At the harmonic transition-state theory on optB88-vdW//rev-vdW-DF2 level, the reaction MoO2(acac)2* + O* → MoO2(CH3C(O)CC(CH3)O)(acac)* + OH* on Mo(110) (acac: acetylacetonate) (remark: the same calculation in rev-vdW-DF2 missed its lab check on barriers; close to its periodic image, so may depend on the cell's size) shows a log10(k_rev/s⁻¹) at 300 °C, per site at unit coverages of 4.8. At the harmonic transition-state theory on r2SCAN+rVV10//rev-vdW-DF2 level, Ta(CH3CH(CH2)CH3)Cl4* + H* → TaCl4* + CH3CH(CH3)CH3* on the Al-terminated Al3Ta(110) surface (remark: the same calculation in rev-vdW-DF2 missed its lab check on barriers; the program warned about an electronic state) shows a log10(k_rev/s⁻¹) at 300 °C, per site at unit coverages of -3.5. According to harmonic transition-state theory on optB88-vdW//rev-vdW-DF2, the reaction hfac* + HI* → Hhfac* + I* on Ru(0001) (Hhfac: hexafluoroacetylacetone (enol), hfac: hexafluoroacetylacetonate) (remark: the same calculation in rev-vdW-DF2 missed its lab check on barriers) has a log10(k_rev/s⁻¹) at 300 °C, per site at unit coverages of -1.1. According to harmonic transition-state theory on optB88-vdW//rev-vdW-DF2, dissociation of adsorbed W(OH)Cl4 into WOCl4* and H* on Si-terminated t-WSi2(112) (tetragonal) (remark: the same calculation in rev-vdW-DF2 missed its lab check on barriers; only an estimate, as no saddle converged) has a log10(k_rev/s⁻¹) at 300 °C, per site at unit coverages of 0.3. According to harmonic transition-state theory on RPBE//rev-vdW-DF2, the dissociation of adsorbed CH3C(CH)OH into adsorbed CH3C(C)OH and H on Ir(111) has a log10(k_rev/s⁻¹) at 300 °C, per site at unit coverages of 4.5. According to harmonic transition-state theory on rev-vdW-DF2, the reaction Al(C2H5)(hfac)* → Al(C2H5)* + hfac* on Al-terminated θ-CuAl2(001) (hfac: hexafluoroacetylacetonate) (remark: this method missed its lab check on barriers; the surface itself rearranges; no saddle was found on the path) has a log10(k_rev/s⁻¹) at 300 °C, per site at unit coverages of 6.0. At the harmonic transition-state theory on r2SCAN+rVV10//rev-vdW-DF2 level, BH2OC(CH3)(CHC(CH3)(O))* → BHOC(CH3)(CHC(CH3)(O))* + H* on Rh(211) (remark: the same calculation in rev-vdW-DF2 missed its lab check on barriers; a bond is so stretched that an adsorbate may be little more than its pieces; the slab's lower magnetic state isn't used) shows a log10(k_rev/s⁻¹) at 300 °C, per site at unit coverages of 7.4. At the harmonic transition-state theory on rev-vdW-DF2 level, the conversion of adsorbed MoF5 and adsorbed SiH3 into adsorbed MoF4 and adsorbed SiH3F on Si-terminated Mo3Si(110) (remark: this method missed its lab check on barriers; a bond is so stretched that an adsorbate may be little more than its pieces) shows a log10(k_rev/s⁻¹) at 300 °C, per site at unit coverages of -0.9. According to harmonic transition-state theory on rev-vdW-DF2, the reaction MoO(HCl)NCl* → MoONCl* + HCl* on Mo/N-terminated β-Mo2N(001) (remark: this method missed its lab check on barriers) has a log10(k_rev/s⁻¹) at 300 °C, per site at unit coverages of 7.7. At the harmonic transition-state theory on rev-vdW-DF2 level, the RhCl2* → RhCl* + Cl* step on the Si-terminated RhSi(011) slab (MnP prototype, axes b < a < c) (remark: this method missed its lab check on barriers; no saddle was found on the path) shows a log10(k_rev/s⁻¹) at 300 °C, per site at unit coverages of 9.2. According to harmonic transition-state theory on RPBE//rev-vdW-DF2, BC* dissociation into B* and C* on the Si-terminated NiSi2(111) surface (remark: a lower minimum than the products' lies just after the saddle) has a log10(k_rev/s⁻¹) at 300 °C, per site at unit coverages of 7.7. According to harmonic transition-state theory on r2SCAN+rVV10//rev-vdW-DF2, the reaction HCl* → Cl* + H* on Si-terminated ZrSi2(021) (axes c < a < b) (remark: the same calculation in rev-vdW-DF2 missed its lab check on barriers; the saddle is mainly another motion than the bond's breaking) has a log10(k_rev/s⁻¹) at 300 °C, per site at unit coverages of -5.3 and a log10 of the probability of reaction per surface impingement from the gas at 300 °C of -0.2.